Computed values

We ran r2SCAN on the (100) surface of Ti3InN (space group C2/m) (17.7 Å film) and found that its work function φ is 3.9 eV. When TiZrS$_2$Se$_2$ (space group Cm, No. 8) is calculated with vdW-DF-C09 (remark: doubtful: it includes the strain energy of another functional's geometry), the ΔH$_{mix}$ relative to ZrSSe (P63mc) and TiSSe (P63mc) is 17.84 meV/atom. When a (10-10) slab of intermetallic Ba$_2$Ag (space group P-3m1, No. 164) (16.4-Å-thick slab) is calculated with r²SCAN+SOC, the DOS within ~0.2 eV of E$_F$ is 0.996 states/eV per atom. We ran LDA on a (100) slab of Al$_2$BP$_3$ (space group Imm2, No. 44) (9.0-Å-thick slab) and found that its electron affinity χ is 4.9 eV. We ran HSE06 on a neutral titanium-site vacancy (V$_\text{Ti}$) in intermetallic Ti$_4$RhBi$_2$ (space group C2/c, No. 15) (28 atoms per supercell, pure elements as reference) (remark: doubtful: it includes the strain energy of another functional's geometry) and found that its formation energy E$_f$ is 1.9 eV. When zirconium-site calcium (Ca$_\text{Zr}$) in BZO (space group I4/mcm, No. 140) (with 25% calcium) is calculated with r2SCAN, the lattice constant a is 5.993 Å, the lattice parameter c is 8.590 Å, the average of the 6 shortest interatomic distances from the doping site is 2.278 Å and the change in cell volume per atom is 3.743 %. When hafnium-site tantalum (Ta$_\text{Hf}$) (next to 3 N) in Zr$_3$Hf$_3$CN$_3$ (space group Cm, No. 8) (site fraction 1/9) is calculated with HSE06, the DOS within ~0.4 eV of E$_F$ is 0.305 states/eV per atom. We ran HSE06 on La substituting for Mg in Mg2CdZn2O5 (space group I-4m2) (1 in 10) (remark: doubtful: it includes the strain energy of another functional's geometry) and found that its substitutional energy is -0.6 eV. When magnesium-site indium (In$_\text{Mg}$) in ordered Mg$_{0.5}$Zn$_{0.5}$S (space group P-4m2, No. 115) (site fraction 1/8) is calculated with LDA, the M$_{tot}$ per cell is 0.921 Bohr magnetons and the maximum local spin moment is 0.163 Bohr magnetons. We ran r2SCAN on Y$_2$LuScO$_6$ (yttrium lutetium scandium oxide) (space group P-6m2, No. 187) and found that its mean atomic volume is 14 Å3/atom. We ran r2SCAN on the (11-20) surface of MnNiSn (space group P63/mmc) (4.3 Å film) and found that its DOS within ~0.2 eV of E$_F$ is 0.672 states/eV per atom, its spin polarisation near the Fermi level is -27.94 % and its maximum local spin moment is 4.091 Bohr magnetons. When O substituting for S in Ag2ZnSnS4 (space group I-42m) (1 in 16) is calculated with r2SCAN, the substitutional energy is -0.6 eV. When intermetallic TaNb$_2$Mo$_3$ (space group Cmm2, No. 35) is calculated with SevenNet-l3i5 (machine-learned potential), the bulk elastic modulus is 223 GPa. We ran mBEEF on a sheet of SnSSe (space group C2/c, No. 15) (number of layers: 2) and found that its directional harmonic mean hole mass ⟨1/m$_h$*⟩⁻¹ is 0.602 m_e. When YPdAs (yttrium palladium arsenide) (space group P4/nmm, No. 129) is calculated with PBEsol, the DOS within ~0.4 eV of E$_F$ is 0.170 states/eV per atom. We ran HSE12s on a (001) slab of intermetallic Cu$_2$InSn (space group Pmmn, No. 59) (14.3-Å-thick slab) and found that its DOS within ~0.2 eV of E$_F$ is 0.311 states/eV per atom. We ran optB86b-vdW on manganese aluminum (space group Pm-3m, No. 221) and found that its magnetic moment is 1.0 μ_B/atom. We ran HSE06 on intermetallic Ti$_2$Pt$_3$Zn (space group C2/m, No. 12) and found that its computed band gap is 0.0 eV. When iridium-site gold (Au$_\text{Ir}$) in D019 Ir$_3$Mo (site fraction 1/18) is calculated with PBEsol, the DOS within ~0.4 eV of E$_F$ is 0.682 states/eV per atom. When a (110) slab of intermetallic TiAuAl (space group F-43m, No. 216) (6.4-Å-thick slab) is calculated with PBEsol, the work function φ is 4.2 eV. We ran PBEsol on a neutral germanium-site vacancy (V$_\text{Ge}$) in Sc$_2$GeSe (space group R-3m, No. 166) (28 atoms per supercell, pure elements as reference) and found that its formation energy E$_f$ is 1.9 eV. When a (101) slab of intermetallic Ti$_3$CoZn$_2$ (space group P4/mmm, No. 123) (11.5-Å-thick slab) is calculated with r2SCAN (remark: doubtful: the reference from which the result counts may be unsound), the surface energy per unit area is 1.6 J/m^2. When TiHfSiGeO$_8$ (space group Imm2, No. 44) is calculated with r2SCAN, the conduction-band effective mass is 1.05 m_e. When tin-site bismuth (Bi$_\text{Sn}$) (site 5 of 5) in CdSn$_7$O$_8$ (cadmium tin oxide) (space group Amm2, No. 38) (with 7.14% bismuth) is calculated with r²SCAN+D3(BJ), the lattice constant a is 3.821 Å, the lattice parameter b is 7.523 Å, the lattice parameter c is 18.97 Å, the average of the 4 shortest interatomic distances from the doping site is 2.171 Å and the change in cell volume per atom is -0.309 %. When tungsten-site lithium (Li$_\text{W}$) in tungstic oxide (space group P-42$_1$m, No. 113) (site fraction 1/8) is calculated with PBEsol, the substitutional energy is 8.4 eV. We ran HSE06 on the (010) surface of LiSnBr3 (space group P21/m) (6.5 Å film) and found that its electron affinity χ is 3.4 eV. We ran HSE06 on the (010) surface of CdZnS2 (space group Pmc21) (20.6 Å film) and found that its computed band gap is 2.7 eV. We ran HSE06 on a (100) slab of AlIn$_2$NAs$_2$ (space group I-4m2, No. 119) (7.9-Å-thick slab) and found that its computed minimum vertical band gap is 0.547 eV. When a (110) slab of MnP-type platinum monosilicide (6.1-Å-thick slab) is calculated with HISS, the work function φ is 5.0 eV. Experiment gives PtSi (Pnma) a work function of 5.4 eV (approximate mid-value of reported values). We ran r2SCAN on a neutral Se vacancy (4-fold site) in Cr3Se8 (space group R-3) (33-atom cell, Se-rich) (remark: doubtful: it includes the strain energy of another functional's geometry) and found that its formation energy E$_f$ is 1.8 eV. We ran HSE03 on a sheet of In$_2$BiSbTe$_6$ (remark: doubtful) and found that its electron affinity χ is 4.7 eV. When titanium-site tin (Sn$_\text{Ti}$) in Ti$_3$Zn$_3$N (titanium zinc nitride) (space group Fd-3m, No. 227) (site fraction 1/12) is calculated with PBEsol, the substitutional energy is 2.7 eV.